{"formula": "M'-thulium tantalate", "xc": "r²SCAN+rVV10", "ΔHf [eV per atom]": -3.7}